DFT results

Task: estimate the PBEsol + Landauer transport result for Σ3 (112)[1-10] symmetric tilt grain boundary of CsCl-structured NiAl with substitutional Cu on Al sites (2.49 solutes per nm² of boundary) (remark: the same calculation in r2SCAN missed its lab check on pure metals' clean boundaries; may not be converged).
Answer: specific resistance added to the clean boundary's 0.045 fΩ m², specific resistance 0.326 fΩ m², mean electron reflection probability 25.5 % and Landauer conductance per area 0.7827 ×10¹⁵ S/m²

Task: estimate the ωB97X-D3(BJ) result for gaseous Mo(NtBu)2(NMe2)2⁻ (doublet, anion of: bis(tert-butylimido)bis(dimethylamido)molybdenum).
Answer: shortest Mo-N distance (center to ligand) 1.767 Å, longest Mo-N distance (center to ligand) 2.035 Å, smallest N-Mo-N angle 93 degrees and largest N-Mo-N angle 117 degrees

Task: estimate the LDA result for GaN in the flat-layer P6_3/mmc-type hexagonal structure (planarity imposed), with Zn on 6.25% and Mo on 2.08% of cation sites (cell and ions relaxed to zero stress, single Ga44Zn3MoN48 SQS cell) (remark: not checked against measurements).
Answer: lattice constant a 3.283 Å and lattice constant c 4.689 Å

Task: estimate the HISS result for a silicon vacancy close to the Si(001)/HfO2 interface (4-fold Si-coordinated site in Si, 8.5 Å away from interface 1, where the upper Si(001) face meets HfO2) (remark: one site in one model; the defect moves or rebonds away from this site; not converged with the cell's size; the same calculation in HSE06 missed its lab check).
Answer: effective correlation energy U (charge 0) 0.19 eV and effective correlation energy U (charge -1) 0.61 eV

Q: What does PBEsol + harmonic transition-state theory on rescaled r²SCAN geometries and vibrations give for interstitial hydrogen diffusion in tantalum diboride (P6/mmm) (without tunneling correction, along the fastest diffusion direction, parallel to the (001) plane, p(H2) = 1 bar, dilute-solution approximation, compound formation ignored) (remark: not checked against measurements; the real crystal is probably full of vacancies, unlike this ideal one)?
A: The log10 of the permeability in atoms/(m s) (100 °C) is -20.2, the log10 of the permeability in atoms/(m s) (400 °C) is -2.8 and the log10 of the permeability in atoms/(m s) (800 °C) is 5.3.

Task: estimate the r2SCAN result for an O atom (neighbours Ga at 1.93 Å (which has 5 O), In at 2.09 Å (5 O), In at 2.13 Å (4 O), In at 2.50 Å (7 O)) in a-In–Ga–Zn–O with cation ratio In:Ga:Zn = 10:1:1 (quenched structure 3, no defects) (remark: not checked against measurements; a learned potential made the glass).
Answer: initial-state O 1s binding-energy shift (relative to its element's mean in the defect-free film) 0.10 eV

Task: estimate the HSE06-D3(BJ)//r²SCAN+rVV10 result for the etch step H(g) → H (on the site's own Si), with the surface's Ge-Si parted (the first reaction of H• near the Si-Si back bond of (*Ge)(*Si)(*SiH)SiH; Ge in place of one of the site's Si neighbours) on Si(100)-(2×1) surface with every surface dimer terminated by one H per atom (surface area of 1.18 nm² per cell) (remark: not checked against measurements).
Answer: reaction energy (from the separated reactants to the product) -1.04 eV

Q: What does r²SCAN+rVV10//rev-vdW-DF2 give for the dissociation of adsorbed MoOCl4 into adsorbed MoOCl3 and Cl on Cl-precovered Mo(110) (8.0 Cl atoms per nm²) (in-plane cell area 1.12 nm²) (remark: the same calculation in rev-vdW-DF2 missed its lab check on clean surfaces' barriers; the layer rearranges into a higher form than its reference, and a lower one may exist; only an estimate, as no saddle converged; it binds differently on the clean surface; the clean surface's value is doubtful)?
A: The energy of the transition state less that on the clean surface, both relative to the gas is 5.36 eV.

Q: What does a collision-limit estimate on CCSD(T)//PBE0-D3(BJ) give for the gas-phase reaction Bi(tBu)Cl2 → BiCl2 + tBu (remark: not checked against measurements)?
A: The log10 of an upper bound on the high-pressure rate constant in s⁻¹ (200 °C) is -2.1, the log10 of an upper bound on the high-pressure rate constant in s⁻¹ (300 °C) is 1.8 and the log10 of an upper bound on the high-pressure rate constant in s⁻¹ (400 °C) is 4.5.

Q: What does LDA give for the tetragonal polymorph of ZrO2 (P42/nmc) with cerium replacing 3.12% of the host cations (cell and ions relaxed to zero stress, single Zr31CeO64 SQS cell) (remark: the same calculation in r2SCAN+rVV10 missed its lab check)?
A: The energy relative to the polar Pca21 phase is 2.8 meV per formula unit.

Task: estimate the transition-state theory on HSE06-D3(BJ)//r²SCAN+rVV10 result for the reaction OH* + SiMe3(NHSiMe3) → hmds* + H2O (SiMe3(NHSiMe3) = hexamethyldisilazane) on amorphous HfO2 surface bearing 6.7 OH groups per nm² (lateral cell area 1.19 nm², under 10 Pa of gas) (remark: r2SCAN+rVV10 missed its lab check on sticking probabilities; one patch of a glass that a learned potential made; with estimated vibrations).
Answer: log10 of the net rate per site in s⁻¹, ignoring competing reactions (150 °C) -7.7, log10 of the net rate per site in s⁻¹, ignoring competing reactions (250 °C) -6.3, log10 of the net rate per site in s⁻¹, ignoring competing reactions (350 °C) -5.5 and log10 of the net rate per site in s⁻¹, ignoring competing reactions (450 °C) -5.0

Q: What does harmonic transition-state theory on rev-vdW-DF2 give for the reaction WHCl5* → WCl5* + H* on W(110) (remark: this method missed its lab check on barriers; the saddle is mainly another motion than the bond's breaking)?
A: The log10 of the backward rate constant in s⁻¹ (300 °C, per site at unit coverages) is 1.0.

Q: What does RPBE give for the fcc Cu(001) / Si-terminated fluorite CoSi2(001) junction (listed from the bottom up, matched at 9:4 surface cells, strained by up to 0.5%, close-packed rows parallel) (remark: the same calculation in r2SCAN missed its lab check; an idealized interface; a lower structure may exist)?
A: The work of adhesion (between the lower Cu and the upper CoSi2) is 1.73 J/m².

Task: estimate the HSE06 on r²SCAN geometries result for an In atom (bonded to 5 O; to 6 O without the defect; 2.48 Å from the defect) at an O vacancy holding two H (charge +2; as one H on metal and a hydroxyl; the missing O was bonded to 2 In and 1 Zn; nearest metals Zn at 1.9 Å, In at 2.0 Å, In at 2.3 Å, In at 3.2 Å and In at 3.4 Å) in amorphous indium zinc oxide with an atomic In:Zn ratio of 1:1 (remark: such values missed their lab check, which had only other elements; a learned potential made the glass).
Answer: quadrupole coupling C_Q of ¹¹⁵In 273 MHz

Task: estimate the r2SCAN result for H_i–O_i in 4H-carborundum (P6_3mc) (4H polytype, charge +1, Cs symmetry, atom: the defect's O, with 1 C and 2 Si as neighbours).
Answer: on-site force constant (stiffest axis, with all other atoms held) 45.5 eV/Å², on-site force constant (middle axis, with all other atoms held) 26.8 eV/Å² and on-site force constant (softest axis, with all other atoms held) 5.85 eV/Å²

Task: estimate the PBE0-D3(BJ)//ωB97X-D3(BJ) result for gaseous TaF5(C2H4) (name: (ethylene)pentafluorotantalum) (remark: not checked against measurements).
Answer: vertical ionization energy 11.79 eV, vertical electron affinity 0.64 eV, adiabatic electron affinity 1.78 eV and anion vertical detachment energy 3.02 eV

Q: What does LDA give for Ba-doped SrTiO3 perovskite (3 Ba replacing Sr per 4 f.u.) (lowest arrangement found, (111) film at +2% biaxial strain, space group Pm, pseudocubic axes a ≤ b ≤ c) (remark: the same calculation in PBEsol on the r2SCAN+rVV10 structure missed its lab check; for one orientation of the dopants)?
A: The optical permittivity along a is 5.95, the optical permittivity along b is 5.97 and the optical permittivity along c is 5.97.

Task: estimate the optB88-vdW//rev-vdW-DF2 result for the reaction HCOOH* + F* → HCOO* + HF* on the Rh(111) surface (remark: not checked against measurements).
Answer: reaction energy (each species adsorbed separately) -0.41 eV

Q: What does HSE06 give for the N_i defect in zincite (zinc monoxide) (spin magnetic moments of 1 and 2 μB in charge states +2 and +1, respectively, metastable in charge state +2) (remark: one charge is never the lowest (negative U); from an extrapolated curve; such barriers missed their lab check, and real ones can be far lower)?
A: The Marcus capture barrier (electron capture at charge +2) is 0.32 eV and the Marcus capture barrier (hole capture at charge +1) is 0.29 eV.

Q: What does r²SCAN+rVV10 give for iPrOH adsorbed on amorphous InGaZnO4 with 6.9 OH per nm² (coverage 0.86 per nm², intact) (remark: one small patch, and a learned potential made the glass; the surface is metastable, as it has a lower form)?
A: The deformation energy of the surface is 0.37 eV, the deformation energy of the adsorbate is 0.08 eV, the interaction energy of the deformed adsorbate and surface is -1.59 eV and the nonlocal dispersion term of the adsorption energy is -0.35 eV.

Task: estimate the transition-state theory on rev-vdW-DF2//r²SCAN+rVV10 result for the reaction [C4H9S]* + SiH2I2 → I* + [C4H9S]SiH2I* at a full inhibitor layer of butanethiol (bound by BuSH → C4H9S* + ½ H2; 5.6 per nm²), less one molecule per cell, on bare (100) face of TiN (lateral cell area 1.78 nm², under 10 Pa of gas) (remark: not checked against measurements; other bonds change too; the product can fall back, so it assumes a further step that takes 1 s; the reference layer relaxed to a lower form; with estimated vibrations).
Answer: log10 of the net rate per site in s⁻¹, ignoring competing reactions (250 °C) -17.2, log10 of the net rate per site in s⁻¹, ignoring competing reactions (400 °C) -16.2 and log10 of the net rate per site in s⁻¹, ignoring competing reactions (550 °C) -15.6

Task: estimate the ωB97M-V/SMD//B3LYP-D4 with 12 explicit outer waters result for [Fe(NH3)(OH)(H2O)3]+ in water (trigonal bipyramidal, quintet).
Answer: total intrinsic atomic orbital charge on the outer waters 0.15 e

Task: estimate the HSE06-D3(BJ)//r²SCAN+rVV10 result for the reaction O-H* + Sn(tBu)(NMe2)3 → O-Sn(tBu)(NMe2)2* + HNMe2 (first ligand exchange) on hydroxylated β-Ga2O3(010), with 5.8 terminal OH and 5.8 bridging OH per nm² (1.37 nm² cell) (remark: r2SCAN+rVV10 missed its lab check on barriers; other bonds change too).
Answer: activation barrier (from the adsorbed state) 0.17 eV, transition-state energy (relative to the separated reactants) -1.23 eV and reverse barrier (from the adsorbed products) 0.09 eV

Task: estimate the B2GP-PLYP-D3(BJ)//ωB97X-D3(BJ) result for dissociative electron attachment to gas-phase GeH2I yielding H⁻ and GeHI (remark: not checked against measurements).
Answer: thermochemical threshold energy at 0 K 1.38 eV